At the r²SCAN level, orthorhombic GaInMgY (Pmmm, #47) shows a lightness (L*) of 86, a CIE a* of -1, a b* coordinate in CIELAB colour space of 2 and a C*ab of 2.
According to r²SCAN, rhombohedral Cu4EuAs2 (R-3m, #166) has a band center ε_4s − EF of occupied As states of -11.76 eV, an As 4p electron count per atom (filled states) of 4.0 and a band center ε_4p − EF of occupied As states of -3.87 eV.
At the r²SCAN level, monoclinic BiAg3F7 (Cm, #8) shows a hole effective mass along [010] of 30 m_e.
At the r²SCAN with spin–orbit coupling level, cubic RuFe4W (F-43m, #216) shows a spin-only magnetisation of 1.54 T.
According to r²SCAN, monoclinic BeZnS2 (Cm, #8) has an elastic constant C44 of 58.0 GPa, an elastic constant C55 of 51.6 GPa, an elastic constant C66 of 38.1 GPa, an elastic constant C15 of 4.9 GPa, an elastic constant C25 of 11.9 GPa and an elastic constant C35 of -18.0 GPa.
At the r²SCAN+rVV10 level, Cs2Li12Te7 (P-3) shows a principal EFG component Vzz at the Cs site of -2.14 ×10²¹ V/m², an asymmetry parameter of the electric field gradient at Cs of 0.00, a Cs quadrupolar coupling magnitude of 0.177 MHz and a maximum cesium nuclear quadrupole resonance (NQR) frequency of 0.038 MHz.
According to r²SCAN, orthorhombic Ir2ZrY2 (Immm, #71) has a plasma frequency ωp of 3.81 eV, a vF,rms of 4.18 ×10⁵ m/s, a λ × ρ0 of 14.9 ×10⁻¹⁶ Ω m², a lowest plasma frequency ωp of 2.59 eV, an ωp,max of 4.63 eV and a ρλ along the most favorable axis of 11.5 ×10⁻¹⁶ Ω m².
According to r²SCAN, orthorhombic In2NiCa (Cmcm, #63) has an E_f of -0.4 eV atom⁻¹.
At the r²SCAN level, cubic GaRhFeHf (F-43m, #216) shows a mean Hf Bader volume of 12.3 Å3, a mean Fe Bader volume of 13.6 Å3, a mean Rh Bader volume of 18.6 Å3 and a mean Ga Bader volume of 13.2 Å3.
At the r²SCAN+rVV10 level, C8H6BrN3S (P21/c) shows a distance to the convex hull of 304 meV per atom, an atomisation energy per atom of 4.93 eV atom⁻¹ and a calculated density of 1.94 g/cm^3.
At the r²SCAN level, tetragonal NiVTi (P4/nmm, #129) shows a ρλ along the worst axis of 16.7 ×10⁻¹⁶ Ω m².
At the r²SCAN level, monoclinic NbY2La3N6 (C2/m, #12) shows a principal EFG component Vzz at the Y site of 3.60 ×10²¹ V/m², an asymmetry parameter of the electric field gradient at Y of 0.19, a principal EFG component Vzz at the Nb site of 2.91 ×10²¹ V/m², an asymmetry parameter of the electric field gradient at Nb of 0.47, a Nb quadrupolar coupling magnitude of 22.5 MHz and a maximum niobium nuclear quadrupole resonance (NQR) frequency of 3.68 MHz.
According to r²SCAN, trigonal HfSc2N3 (P-3m1, #164) has an ε″ (interband, 0.5 eV) of 35, an ε″ (interband, 0.75 eV) of 6.4, an ε″ (interband, 1 eV) of 2.2, an ε″ (interband, 1.25 eV) of 0.94, an ε″ (interband, 1.5 eV) of 0.48 and an ε″ (interband, 2 eV) of 0.18.
At the r²SCAN level, TaFe3 (Fm-3m) shows a real part of the relative permittivity at 633 nm of 3.7 and an imaginary part of the dielectric constant at a wavelength of 633 nm of 28.
At the r²SCAN+rVV10 level, tetragonal dipotassium hexabromoosmate (I4/mmm, #139) shows a principal EFG component Vzz at the K site of -0.33 ×10²¹ V/m², an asymmetry parameter of the electric field gradient at K of 0.00, a K quadrupolar coupling magnitude of 0.478 MHz and a maximum potassium nuclear quadrupole resonance (NQR) frequency of 0.239 MHz.
According to r²SCAN, cubic GaRh2Y (Fm-3m, #225) has a bare conduction-electron plasma energy Ep of 2.75 eV, a lowest plasmon frequency of 14.45 eV, a plasmonic figure of merit −ε′/ε″ at 633 nm of 0.33, a fraction of incident sunlight absorbed by an opaque specimen of 44 %, a visible light transmittance of a 10 nm film of 35 % and a mean interband ε″ (800–2500 nm) of 43.
According to r²SCAN, tetragonal Zn2TcTi3 (P4/mmm, #123) has a mean atomic volume of 15 Å³ per atom.
According to r²SCAN, Pt7InP2 (I4/mmm) has a mean Pt Bader volume of 17.4 Å3, a mean In Bader volume of 13.0 Å3 and a mean P Bader volume of 11.0 Å3.
At the r²SCAN+rVV10 level, monoclinic In2CaSr2As4 (C2/m, #12) shows an elastic constant C44 of 15.1 GPa, an elastic constant C55 of 20.2 GPa, an elastic constant C66 of 26.8 GPa, an elastic constant C15 of -3.4 GPa, an elastic constant C25 of -5.1 GPa and an elastic constant C35 of 2.7 GPa.
At the r²SCAN level, triclinic Au2Ag5Pd2 (P-1, #2) shows a ρλ along the worst axis of 14.3 ×10⁻¹⁶ Ω m².
According to r²SCAN, CuAg2Zn8 (C2/m) has an E_f of 0.0 eV atom⁻¹.
At the r²SCAN+rVV10 level, triclinic C24H30Ho2O18P6 (P-1, #2) shows an elastic constant C11 of 29.5 GPa, an elastic constant C12 of 13.1 GPa, an elastic constant C13 of 9.1 GPa, an elastic constant C22 of 31.3 GPa, an elastic constant C23 of 13.8 GPa and an elastic constant C33 of 48.9 GPa.
According to r²SCAN, hexagonal AlInV4N2 (P-6m2, #187) has a principal EFG component Vzz at the In site of -19.4 ×10²¹ V/m², an asymmetry parameter of the electric field gradient at In of 0.12, an In quadrupolar coupling magnitude of 361 MHz, a maximum indium nuclear quadrupole resonance (NQR) frequency of 60.1 MHz, a principal EFG component Vzz at the Al site of -3.89 ×10²¹ V/m² and an asymmetry parameter of the electric field gradient at Al of 0.10.
According to r²SCAN+rVV10, monoclinic PtRhLa4Br2 (P2/m, #10) has a mean La Bader volume of 24.7 Å3, a mean Rh Bader volume of 31.9 Å3, a mean Pt Bader volume of 34.8 Å3 and a mean Br Bader volume of 36.6 Å3.